Calculations on delta-WN with DFT (PBE) yield a ρ$_{calc}$ of 15.83 g/cc, an average nearest-neighbor distance of 2.205 Å, an a-axis length of 2.871 Å, a length of lattice vector c of 2.907 Å and a shortest interatomic distance involving W of 2.205 Å. In the lab, it shows a density of 15940 kg/m³, or 15.94 g/cm³ (hexagonal) and a = 2.893, c = 2.826 Å (delta, hexagonal).
Calculations on PtCo$_7$Fe$_8$ in P4/mmm with DFT (PBE) yield a ρ$_{calc}$ of 9.289 g/cc, an average nearest-neighbor distance of 2.469 Å, an a-axis length of 2.812 Å, a length of lattice vector c of 23.84 Å and an average distance from the Pt site to its 8 nearest neighbors of 2.689 Å.
Calculations on MoVN2 in P4/mmm with DFT (PBEsol) yield a ρ$_{calc}$ of 7.845 g/cc, an average nearest-neighbor distance of 2.099 Å, an a-axis length of 2.968 Å, a length of lattice vector c of 4.202 Å and an average distance from the Mo site to its 6 nearest neighbors of 2.100 Å.
Calculations on HfZrO4 in P21212 with r2SCAN meta-GGA yield a ρ$_{calc}$ of 7.510 g/cc, an average nearest-neighbor distance of 2.038 Å, an a-axis length of 4.933 Å, a b lattice parameter of 5.223 Å, a length of lattice vector c of 5.727 Å and an average distance from the Zr site to its 6 nearest neighbors of 2.112 Å.
Calculations on Sc3Ga2Al3N8 in Cm with r2SCAN meta-GGA yield a ρ$_{calc}$ of 4.925 g/cc, an average nearest-neighbor distance of 2.045 Å, an a-axis length of 9.548 Å, a b lattice parameter of 4.361 Å, a length of lattice vector c of 8.423 Å and a conventional-cell β of 116.0 deg.
With DFT (PBEsol), we obtain for Sc2GaN3 in Immm a ρ$_{calc}$ of 5.249 g/cc, an average nearest-neighbor distance of 2.167 Å, an a-axis length of 3.107 Å, a b lattice parameter of 4.459 Å, a length of lattice vector c of 9.209 Å and an average distance from the Ga site to its 6 nearest neighbors of 2.180 Å.
Calculations on Nb$_2$V$_3$HfN$_6$ in P3m1 with DFT (PBEsol) yield a ρ$_{calc}$ of 8.632 g/cc, an average nearest-neighbor distance of 2.116 Å, an a-axis length of 3.006 Å, a length of lattice vector c of 14.77 Å and an average distance from the V site to its 6 nearest neighbors of 2.072 Å.
With DFT (PBEsol), we obtain for CeB$_6$ in Pm-3m a ρ$_{calc}$ of 4.974 g/cc, an average nearest-neighbor distance of 1.820 Å, an a-axis length of 4.090 Å and an average distance from the Ce site to its 24 nearest neighbors of 3.004 Å. When CeB6 (Pm-3m) is measured, the density is 4.801 g/cm³ (D2_1) and a = 4.13 Å (D2_1 (CaB6 type)).
With r2SCAN meta-GGA, we obtain for Ga8N5P3 in P3m1 a ρ$_{calc}$ of 5.189 g/cc, an average nearest-neighbor distance of 2.048 Å, an a-axis length of 3.433 Å, a length of lattice vector c of 22.59 Å and an average distance from the Ga site to its first coordination shell of 2.094 Å.
With DFT (PBEsol), we obtain for Mo$_2$CrCN$_2$ in Imm2 a ρ$_{calc}$ of 8.225 g/cc, an average nearest-neighbor distance of 2.062 Å, an a-axis length of 2.967 Å, a b lattice parameter of 4.198 Å, a length of lattice vector c of 9.203 Å and an average distance from the Mo site to its 6 nearest neighbors of 2.162 Å.
With DFT (PBEsol), we obtain for NbRuN$_2$ in Pmm2 a ρ$_{calc}$ of 8.805 g/cc, an average nearest-neighbor distance of 2.123 Å, an a-axis length of 2.824 Å, a b lattice parameter of 2.885 Å, a length of lattice vector c of 5.139 Å and an average distance from the Ru site to its 6 nearest neighbors of 2.260 Å.
Calculations on double perovskite InAgCs$_2$F$_6$ in Fm-3m (-3% [001] uniaxial strain) with r2SCAN meta-GGA yield a ρ$_{calc}$ of 5.426 g/cc, an average nearest-neighbor distance of 2.328 Å, a minimum distance from Ag to its nearest neighbors of 2.315 Å, a maximum distance from Ag to its first-shell neighbors of 2.489 Å and a mean ε$_{trans}$ of 1.167 %.
Calculations on NiSi2 in P-3m1 with DFT (PBEsol) yield a ρ$_{calc}$ of 5.134 g/cc, an average nearest-neighbor distance of 2.345 Å, an a-axis length of 2.846 Å, a length of lattice vector c of 5.296 Å and an average distance from the Si site to its 3 nearest neighbors of 2.345 Å. When NiSi2 (Fm-3m) is measured, the density is 4.83 g/cm³.
With DFT (PBE), we obtain for ZrGe$_3$O$_8$ in Cm a ρ$_{calc}$ of 4.956 g/cc, an average nearest-neighbor distance of 1.852 Å, an a-axis length of 12.21 Å, a b lattice parameter of 3.792 Å, a length of lattice vector c of 6.579 Å and a conventional-cell β of 105.9 deg.
Calculations on WSnAg$_2$O$_6$ in R-3 with r2SCAN meta-GGA yield a ρ$_{calc}$ of 8.464 g/cc, an average nearest-neighbor distance of 2.034 Å, an a-axis length of 5.517 Å, a length of lattice vector c of 13.71 Å and an average distance from the Ag site to its first coordination shell of 2.521 Å.
Calculations on Ga$_3$YN$_4$ in Pc with DFT (PBE) yield a ρ$_{calc}$ of 5.583 g/cc, an average nearest-neighbor distance of 1.991 Å, an a-axis length of 6.269 Å, a b lattice parameter of 5.876 Å, a length of lattice vector c of 6.283 Å and a conventional-cell β of 114.5 deg.